DFT results

Crystal & Space group & System & Method & Result \\
\hline
Fe2AlC & P63/mmc & double counting: fixed, bands: r2scan, kelvin: 600 & r2SCAN+DMFT at 600 K with a fixed double counting, paramagnetic & paramagnet's gap by DMFT 0.0 eV; paramagnet's largest lasting local moment along one axis by DMFT 0.64 μB; largest instantaneous local moment along one axis by DMFT 1.81 μB \\
LiCu5Al6Te12 & C2 & - & r²SCAN & volume 28 Å³ per atom \\
cubic Fe-Os-Ir compound Fe$_4$Os$_3$Ir$_9$ & Pm$\bar{3}$n & - & r²SCAN & formation energy 0.0 eV per atom \\
RbSrBr3 & Cmcm & - & HSE & theoretical band gap 5.6 eV \\